Cu (Fm-3m), solute Pb on the (111) surface, unreconstructed, with the A step (close-packed, with a square microfacet), on the vicinal (557) surface with terraces 12.4 Å wide, one Pb per 7.6 Å of step, with Pb in place of a step-edge Cu atom by PBEsol (remark: converged only to about 0.04 eV) → change in the work function from the clean surface's -0.07 eV
elemental ruthenium (P63/mmc), adsorbed Br* on the (0001) facet, Br in a mid-terrace fcc site, bound to 3 terrace Ru atoms, one Br per 8.1 Å of step, close-packed A step (square microfacet), unreconstructed vicinal (01-19) surface, alternating A and B steps, mean terrace width 10.5 Å by PBEsol (remark: converged only to about 0.04 eV) → change in the work function from the clean surface's -0.09 eV